When O_i near the a-HfO$_{2}$/a-InGa$_{3}$Zn$_{2}$O$_{8}$ interface (d = 1.1 Å into a-InGa$_{3}$Zn$_{2}$O$_{8}$ (interface 1), coordination 1 Hf + 1 O for charge +2 and 1 Ga + 1 Hf + 1 In for charge -2) is calculated with HSE (remark: one site in one model; a metastable level; includes a wider rearrangement of the stack; not converged with the cell's size; this method missed its lab check; includes rebonding), the E − E$_{V}$ of amorphous InGa$_{3}$Zn$_{2}$O$_{8}$ for the vertical -1 → -2 transition is 3.78 eV, the lattice relaxation energy following the vertical -1 → -2 transition is 2.62 eV and the configuration-coordinate difference ΔQ between the -1 and -2 charge states is 21.5 amu^½ Å.